Formula & Space group & System & Functional & Remark & Result & observed \\
\hline
CuAl2-type NiTa2 & I4/mcm & +3% biaxial strain in (001), no Poisson relaxation & PET-MAD-S 1.6 (machine-learned potential) & - & lowest ω_opt(Γ) (< 0 if imaginary) 90.17 cm^-1 & - \\
InAl3NSb3 & R3m & - & HSE & - & near-Fermi-level density of states (DOS, window half-width ≈ 0.2 eV) 0.077 states/eV per atom & - \\
MAX-phase GaMo2C & - & ε_biax = -1% in the (0001) plane & MACE-MPA-0 (machine-learned potential) & - & atomic volume 13.1 Å3/atom & - \\
BiHgAgF6 & P3 & - & DD-RSH-CAM & - & computed band gap E_g 5.94 eV & - \\
Ge3TiO8 & P2/m & - & r²SCAN & - & atomic volume 9.6 Å3/atom & - \\
Ba2LaTaS6 & R-3 & - & HSE & - & atomic volume 27.1 Å3/atom & - \\
Al2Te5 & Cmc2_1 & ε_biax = +1% in the (001) plane & PET-OMAD-S+D3(BJ) (machine-learned potential) & - & lowest ω_opt(Γ) (< 0 if imaginary) 26.36 cm^-1 & - \\
InAlSe3 & Cc & - & HSEsol & - & computed band gap E_g 2.09 eV & - \\
CdCu2SiSe3Te & Cm & - & HSE & without LO-TO splitting & highest optical phonon frequency at Γ 411 cm^-1 & - \\
InGaAl2P4 & Amm2 & - & r²SCAN & - & mass density 3.475 g/cc; mean nearest-neighbour (NN) spacing 2.384 Å; a 3.945 Å; b 7.899 Å; lattice constant c 11.12 Å; avg. NN distance at the P site (4 neighbors) 2.415 Å & - \\
PbSn2SiO8 & C2/m & - & r²SCAN & - & formation energy from the elements -1.84 eV per atom & - \\
Pd2Ta3 & I4/mmm & - & PET-MAD-S 1.6 (machine-learned potential) & - & bulk modulus B 177 GPa & - \\
germanium disulphide (GeS2) & I-42d & ε_biax = +2.4% in the (110) plane & HSE & - & perpendicular strain ε_⊥ along the (110) normal -2.122 % & - \\
ordered Rb0.5Na2.5P & P3m1 & - & PET-OMat-S (machine-learned potential) & - & lowest ω_opt(Γ) (< 0 if imaginary) 57.33 cm^-1 & - \\
IrCdKH6 & F-43m & - & LDA (VWN) & - & effective mass of electrons 0.90 m_0 & - \\
BiGa4Sb3 & I4mm & - & r2SCAN+D3(BJ) & doubtful: it relaxed to a cell whose proportions differ from the given one's by over 8% & C33 27.41 GPa; C44 5.47 GPa; ν (Hill average) 0.364; polycrystalline longitudinal sound velocity 2.562 km s⁻¹; transverse sound velocity v_t of the polycrystalline aggregate 1.185 km s⁻¹; θ_D^el 133.8 K & - \\
V3MoSi2 & Cmmm & - & PET-OMAD-S (machine-learned potential) & - & bulk modulus B 195 GPa & - \\
silver(I) iodate (AgIO3) & R3m & - & HSE & - & computed band gap E_g 3.11 eV & AgIO3 (Pca21): band gap 3.4 eV (approximate value) \\
ordered In0.2Ga0.8As0.2P0.8 & R3m & - & r²SCAN & - & formation energy from the elements -0.46 eV per atom & - \\
HfPtNiZn & F-43m & - & r²SCAN & - & near-Fermi-level density of states (DOS, window half-width ≈ 0.2 eV) 0.531 states/eV per atom; ⟨v_F⟩ 5.632 10⁵ m/s & - \\
MgZn4SeTe4 & Imm2 & - & r²SCAN & - & a 4.304 Å; b 4.306 Å; lattice constant c 30.55 Å; mass density 5.134 g/cc; mean nearest-neighbour (NN) spacing 2.617 Å & - \\
SnMn3 & P4mm & - & r2SCAN+SOC & - & computed band gap E_g 0.00 eV & SnMn3 (P63/mmc): band gap 0 eV (a metal, no gap) \\
molybdenum hemicarbide (Mo2C) & P-3m1 & - & HSE & - & near-Fermi-level density of states (DOS, window half-width ≈ 0.4 eV) 0.432 states/eV per atom & - \\
GaInPdRu & Pmmm & - & TPSS & - & near-Fermi-level density of states (DOS, window half-width ≈ 0.2 eV) 0.393 states/eV per atom; ⟨v_F⟩ 5.320 10⁵ m/s & - \\